First-principles data

Within PBEsol+SOC, tetragonal CaTiPd2 [#123] (same cell size and shape as CaTiNi2) is found to have a DOS near EF (about ±0.2 eV) of 0.910 states/eV per atom. Within PBEsol, cubic Mn3Rh [#221] ((001)-plane biaxial strain: +2.25%) (remark: doubtful) is found to have a lowest zone-center optical phonon frequency (negative if imaginary) of 164.4 cm⁻¹.